| crystal | symmetry | case | theory | remark | defect formation enthalpy ΔHf [eV] |
|---|---|---|---|---|---|
| TaWMoSi6 | Fmm2, #42 | neutral vacant Si site (Va_Si) (next to 1 Mo, 5 Si, 3 Ta and 1 W), 27-atom supercell, elemental reference states | DFT (PBEsol) | - | 3.18 |
| Sn6As3I2Cl | C2/m, #12 | neutral I antisite on the As site (I_As) (site 2 of 2), 36-atom supercell, elemental reference states | r2SCAN meta-GGA | doubtful: it includes the strain energy of another functional's geometry | 0.55 |